Simulation summary

Task: estimate the AM05 result for Cd3ZnS4 (P-43m) (at 3 GPa).
Answer: V/N 22 A^3/atom

Task: estimate the r²SCAN+D3(BJ) result for TiNI (titanium nitride iodide) (P4/nmm, no. 129).
Answer: E_form -1.3 eV/atom

Q: What does r²SCAN give for IrO2 (iridium oxide) (P42/mnm, no. 136) (ε_[001] = -1.5%, uniaxial)?
A: The product of resistivity and electron mean free path along the c direction is 16.77 10⁻¹⁶ Ω m², the energy relative to the unstrained structure is 3.848 meV atom⁻¹ and the uniaxial normal stress (compression negative) is -7.676 GPa.

Task: estimate the PET-OMAD-S (machine-learned potential) result for the titanium vanadium carbide Ti2V3C4 (C2/m, no. 12) (at p = 8 GPa) (remark: without LO-TO splitting).
Answer: highest optical phonon frequency at Γ 762 1/cm

Task: estimate the r²SCAN+D3(BJ) result for ScSBr (C2/m).
Answer: V/N 28 A^3/atom

Task: estimate the DD-PBE0 result for α-AgGaO2 (R-3m).
Answer: calculated energy gap 2.1 eV
Experimentally, it has a band gap of 2.4 eV (α).

Q: What does SevenNet-0 (machine-learned potential) give for the chromium molybdenum iron silicide CrMo2Fe6Si3 (Immm, no. 71) (remark: doubtful: it relaxed to a cell whose proportions differ from the given one's by over 8%)?
A: The min. optical phonon freq. at Γ (imag. as negative) is 81.63 1/cm.

Task: estimate the PBEsol result for the gold copper vanadium selenide AuCu2VSe4 (P-42m, no. 111).
Answer: min. optical phonon freq. at Γ (imag. as negative) 48.73 1/cm

Task: estimate the PBEsol+SOC result for LaSc2In (P4/mmm).
Answer: calculated energy gap 0.0 eV

Task: estimate the PBEsol result for RbCaSbCl6 (P312).
Answer: polycrystalline shear modulus in the Voigt-Reuss-Hill approximation 4.84 GPa, Hill-averaged Young's modulus 12.92 GPa, elastic tensor component C11 26.55 GPa, elastic tensor component C12 16.42 GPa and elastic tensor component C13 9.19 GPa

Task: estimate the MACE-MPA-0 (machine-learned potential) result for intermetallic NbMoRhAl5 (Pmm2, no. 25).
Answer: E_form -0.4 eV/atom

Task: estimate the SCAN+rVV10 result for intermetallic Ti6InSn (P-6m2, no. 187).
Answer: DOS within ~0.2 eV of EF 0.818 states/eV per atom

Q: What does r²SCAN give for C6K2N6OsZn (Fm-3m, no. 225)?
A: The E_form is -0.2 eV/atom.

Task: estimate the HSE06 result for Na2TlNbO4 (I-42m).
Answer: calculated lowest direct bandgap 4.710 eV

Task: estimate the PBEsol+D3(BJ) result for CdK2STe2Zn (Cm, no. 8).
Answer: E_form -0.8 eV/atom

Task: estimate the r²SCAN+D3(BJ) result for Au2HgSe4Si (I-42m, no. 121).
Answer: calculated energy gap 0.0 eV